Computed values

According to MACE-MPA-0 (machine-learned potential), FePt2Pd6 (C2/m) has a formation energy of -0.1 eV per atom.

At the HSE06+D3(BJ) level, C5H4Cl2OS2 (C2/c) shows a formation energy of -0.2 eV per atom.

According to GGA-PBEsol, MoIrCo6 (P4/mmm) has a formation energy of 0.0 eV per atom.

According to MACE-MPA-0 (machine-learned potential), IrCo2NiGa4 (R-3m) has a formation energy of -0.3 eV per atom.

According to OFR2, Lu2Pd5PtSi (Cm) (remark: doubtful: it includes the strain energy of another functional's geometry) has a formation energy of -0.9 eV per atom.

According to LDA, NiIr2Si2 (P-3m1) has a formation energy of -0.6 eV per atom.

According to MACE-MPA-0 (machine-learned potential), SrMg2Sb2O8 (P-3) has a formation energy of -2.1 eV per atom.

According to r²SCAN, In5C3N (P63mc) has a formation energy of 0.7 eV per atom.

According to GGA-PBEsol, ZrPtIn (P-62m) has a formation energy of -0.8 eV per atom.

At the GGA-PBEsol level, MoGaOF2 (P4/mmm) (remark: doubtful) shows a formation energy of -1.5 eV per atom.

According to MS-B86bl, FeZn2Al3Ga3 (P-62m) (remark: doubtful: it includes the strain energy of another functional's geometry) has a formation energy of 0.0 eV per atom.

At the PET-OMat-S (machine-learned potential) level, PtCo3B2 (Fmm2) shows a formation energy of -0.2 eV per atom.

At the GGA-PBEsol level, Fe3Ge (Fm-3m) shows a formation energy of -0.2 eV per atom.

According to r²SCAN, ZrCuGe2 (P4/nmm) has a formation energy of -0.5 eV per atom.

According to PET-OMat-S (machine-learned potential), PdNi6Cu2In3 (P3m1) has a formation energy of 0.0 eV per atom.

According to PET-OMat-S (machine-learned potential), FeNiSi (P63/mmc) has a formation energy of -0.4 eV per atom.

At the MS-PBEl level, MgHgGe2P4 (I-4) shows a formation energy of -0.2 eV per atom.

According to LDA, MgHg2ZnTe4 (P-4m2) (remark: doubtful: it includes the strain energy of another functional's geometry) has a formation energy of -0.3 eV per atom.

At the r²SCAN level, K6O2ClBr (Cmmm) shows a formation energy of -1.6 eV per atom.

According to HSE, Y4CGe2 (I4/mmm) (remark: doubtful: it includes the strain energy of another functional's geometry) has a formation energy of -0.8 eV per atom.

According to WC, B7N3As2Sb2 (R3m) (remark: doubtful: it includes the strain energy of another functional's geometry) has a formation energy of 0.3 eV per atom.

At the HSE06+D3(BJ) level, Ge3TeSSe4 (P3m1) (remark: doubtful: it includes the strain energy of another functional's geometry) shows a formation energy of -0.1 eV per atom.

According to LDA+SOC, MgHgZn4Te6 (P3m1) (remark: doubtful: it includes the strain energy of another functional's geometry) has a formation energy of -0.4 eV per atom.

According to vdW-DF-C09, CsTaI6 (C2/m) has a formation energy of -1.4 eV per atom.

According to HSE, Sr3IrC3P2N (Pm) has a formation energy of -0.4 eV per atom.

According to r²SCAN, CuIn3Bi3 (Fmm2) has a formation energy of 0.2 eV per atom.

According to LDA, CaSbTe3 (R-3) (remark: doubtful: it includes the strain energy of another functional's geometry) has a formation energy of -0.5 eV per atom.

At the PET-OMat-S (machine-learned potential) level, LaCo2B2 (I4/mmm) shows a formation energy of -0.5 eV per atom.

According to r²SCAN+D3(BJ), Bi6Se4S2Te3 (C2/m) has a formation energy of -0.3 eV per atom.

At the r²SCAN+D3(BJ) level, Sr2MgI6 (C2/m) shows a formation energy of -1.9 eV per atom.

At the RPA@r²SCAN level, TiTa2Cu (P4mm) shows a formation energy of 0.1 eV per atom.

According to MACE-MPA-0 (machine-learned potential), SrHfSn2O6 (F-43m) has a formation energy of -2.5 eV per atom.